Calculated properties

When Gd-doped wurtzite AlN with Gd on 16.7% of cation sites ((0001) film, 0% biaxial strain, Al₄₀Gd₈N₄₈ SQS cell, homogeneous polarization switching via the h-BN-like structure) is calculated with r2SCAN+rVV10 (remark: not checked against measurements), the barrier height for polarization switching is 429.8 meV per formula unit and the energy offset of the reversed-polarization state from the starting state, without dopant migration is 7.3 meV per formula unit. When an arsenic substitutional on indium in cubic InP in #216 (using elemental reference phases for the atomic chemical potentials) is calculated with r2SCAN+rVV10 with HSE06 band edges (remark: not checked against measurements), the defect formation energy E^f for a mid-gap Fermi level is 2.23 eV and the favoured charge state with the Fermi energy at the middle of the band gap is 1 e. We ran DFT (PBEsol) on Y-doped anatase TiO₂ with 1 Y on the Ti sublattice and 1 Li at interstitial sites per 8 f.u. (minimum-energy configuration among those examined, at zero applied stress) (remark: the same calculation in r2SCAN+rVV10 missed its lab check; these methods wrongly put other TiO2 phases below rutile) and found that its energy relative to rutile is -73.0 meV per formula unit. We ran r2SCAN+rVV10 on ZrO₂:Ge (6.25 cat%) in the monoclinic P21/c phase (lattice-matched to the polar phase's (001) plane under +3% biaxial strain, own minimum-energy orientation, cation disorder from a single Zr₃₀Ge₂O₆₄ SQS) and found that its ECN of Ge is 5.0, its average bond length lav of Ge is 1.894 Å, its ECN of Zr is 6.4, its average bond length lav of Zr is 2.137 Å, its ECN of O is 3.2 and its average bond length lav of O is 2.120 Å. When nonpolar orthorhombic Pbcn HfO₂ co-doped with 12.5% V on the cation sublattice and 6.25% N on the anion sublattice (stress-free, Hf₂₈V₄O₆₀N₄ SQS supercell, one configuration) is calculated with DFT (PBEsol) (remark: not checked against measurements), the calculated bandgap energy (counting any defect levels) is 2.14 eV. We ran r2SCAN meta-GGA on Li₂IrIn in #216 (remark: not checked against measurements) and found that its dimensionless electron–phonon coupling λel-ph is 0.268, its transport lambda from the Eliashberg transport spectral function, 2∫α²_trF(ω)/ω dω is 0.263 and its logarithmically averaged phonon energy ħω_log is 11.7 meV. We ran r2SCAN with spin–orbit coupling + Boltzmann transport with a constant mean free path on Al₆Re in #63 (DFT-r2SCAN optimised structure, b0 < a0 < c0) (remark: the same calculation in r2SCAN missed its lab check; the mean Hall coefficient's sign depends on the scattering that is assumed; so anisotropic that a polycrystal's value can lie far from the mean) and found that its initial slope dρ_H/dB of the ordinary Hall resistivity for B ∥ a at 295 K (negative if electron-like) is 0.649 ×10⁻¹⁰ m³/C, its weak-field ordinary Hall coefficient at 295 K with the magnetic field along the b axis is -1.50 ×10⁻¹⁰ m³/C, its weak-field ordinary Hall constant at 295 K for a c-axis field (positive if hole-like) is 1.18 ×10⁻¹⁰ m³/C and its orientation-averaged normal Hall coefficient at 295 K (low field, negative for n-type conduction) is 0.108 ×10⁻¹⁰ m³/C. We ran DFT-LDA on Ca/Ge co-substituted wurtzite GaN with cation-site fractions of 16.7% Ca and 16.7% Ge (stress-free, Ga₃₂Ca₈Ge₈N₄₈ SQS supercell, one configuration) (remark: not checked against measurements) and found that its kt2 (electromechanical coupling) is 2.8 %.